Q: What does TASK give for an In vacancy with added H near the interface of amorphous Al2O3 on bixbyite In2O3(001) (3.7 Å into the bixbyite In2O3 from interface 1) (remark: one site in one model; shallow levels aren't counted)?
A: The energetically favored charge state for a Fermi energy at the top of the bixbyite In2O3 valence band is 2 e and the most stable charge state for EF at the bixbyite In2O3 CBM is -2 e.